Calculations on the reaction SiH4(g) → SiH3* + H* (dissociative adsorption; SiH3 goes to the As atom and H to the In atom) at a threefold atom at the trench's edge and the dimer atom that it bears (bare In and bare As) on clean InAs(001) β2(2×4) (slab model with a 2.96 nm² lateral cell) with r2SCAN+rVV10 yield a Si-As distance at the transition state (a bond that the reaction forms) of 2.64 Å, a H-In distance at the transition state (a bond that the reaction forms) of 1.93 Å, a Si-H distance at the transition state (a bond that the reaction breaks) of 1.73 Å and a lower bound on the transition state's imaginary frequency of 392 cm-1.